Ti4ZnRh [P4/nmm] | PET-OMAD-S (machine-learned potential) | volume: 15.3 Å³ per atom
FeCo4In5 [P4/mmm] | MACE-MPA-0 (machine-learned potential) | volume: 15.5 Å³ per atom
CaSn₂Te₃ [P3̄m1] | GLLB-SC | hole mass (harmonic mean over directions): 0.168 m_e
Y₄FeZn₃ [P4/mmm] | LDA | computed band gap: 0.00 eV
C₄H₂₀B₄F₂N₂O₆ [P1̄], at 3 GPa | MACE-MPA-0+D3(BJ) (machine-learned potential) | shear modulus (Hill average): 6.95 GPa | Young's modulus (Hill average): 18.68 GPa | Poisson's ratio (Hill average): 0.344
zinc blende MgSe, -3% biaxial strain in the (001) plane | GGA-PBEsol | volume: 25.6 Å³ per atom
KCdGeO3F [P-6m2] | LAK (remark: doubtful) | hole mass (harmonic mean over directions): 3.189 m_e
Sr2SnSb2 [Immm] | HSE06 | computed band gap: 0.00 eV
TiNi4S4 [I-42m] | MS1 | energy of formation: -0.44 eV per atom
GdCu₂Ge₂ [I4/mmm] | GGA-PBEsol | volume: 16.5 Å³ per atom
ScSbY₂O₆ [R3] | r²SCAN | computed smallest direct gap: 3.045 eV
HfNbCoSi₂ [C2/m] | HSE06 | density of states within about 0.2 eV of the Fermi level: 0.367 states/eV per atom
CaAg₂Al [P6₃/mmc] | GGA-PBEsol | density of states within about 0.2 eV of the Fermi level: 0.402 states/eV per atom
Fe₆InSb [P4/mmm] | PBEsol+DMFT | largest lasting moment of a d shell in the paramagnet: 2.130 μB | largest instantaneous moment of a d shell: 2.506 μB
VO₂ [C2/m], on the lattice of MnO2 | GGA-PBEsol | density of states within about 0.2 eV of the Fermi level: 0.444 states/eV per atom | spin polarisation near the Fermi level: 94.91 % | largest spin moment on one atom: 1.000 μB
MnFe₅Ni₂ [Pmmm] | MACE-MPA-0 (machine-learned potential) | lowest optical phonon at the zone centre (negative if imaginary): 122.6 cm⁻¹